Simulation summary

| crystal | system | method | remark | stable charge with the Fermi level at the VBM of InAs [e] | stable charge with the Fermi level at the CBM of InAs [e] |
|---|---|---|---|---|---|
| an As vacancy near the interface of Al2O3 on In-terminated InAs(001) | 2.0 Å into the InAs from interface 1, the upper cation-terminated (001) face of InAs against Al2O3 | HISS | one site in one model; shallow levels aren't counted; a nearby site is lower; a lower state of another sort isn't counted; includes a wider rearrangement of the stack; the defect moves or rebonds away from this site | 3 | 1 |